{"compound": "Zr6N5", "space_group": "C2/m", "system": "neutral N vacancy", "method": "r2SCAN with the RPA's correction", "energy to create a vacancy of the most electronegative constituent (RPA-corrected) [eV]": 3.49}
{"compound": "CaTeO3", "space_group": "P21", "method": "r2SCAN+rVV10", "density [g/cm³]": 4.33, "E_compound − E_competing phases [meV per atom]": 21, "cohesive energy of the solid [eV atom⁻¹]": 4.82}